[PBE] cubic LuS (lutetium monosulfide) (F-43m) (remark: doubtful: it includes the strain energy of another functional's geometry): energy relative to the rock-salt phase = 353.6 meV/atom
[r2SCAN+D4] rock-salt cadmium selenide, Pnma starting geometry: energy relative to the rock-salt phase = 0.21 meV/atom
[PET-MAD-S 1.6 (machine-learned potential)] AlN (P63/mmc): energy relative to the rock-salt phase = 150.6 meV/atom
[LDA] BaO (P4/nmm): energy relative to the rock-salt phase = 90.00 meV/atom